Computed values

formula & space group & case & theory & remark & result \\
\hline
InAl2 & P-3m1 & - & PBEsol & - & electronic density of states near the Fermi level (within about 0.2 eV) 0.429 states/eV per atom; Fermi velocity averaged over the Fermi surface 13.61 10⁵ m/s; c11 82.88 GPa; c12 49.26 GPa; c13 40.04 GPa; c33 78.90 GPa \\
MoN & #194 & biaxially strained by +2% in the (0001) plane & rSCAN & doubtful: it includes the strain energy of another functional's geometry & strain energy E_s 7.770 meV atom⁻¹ \\
CoRh & #227 & - & PBEsol & - & formation energy from the elements 0.08 eV/atom \\
V₄HfC₃ & #194 & at p = 5 GPa & r²SCAN & - & unit-cell edge length a 2.922 angstrom; unit cell dimension c 23.67 angstrom; ρ_calc 7.936 g/cc; mean nearest-neighbour (NN) spacing 2.140 angstrom \\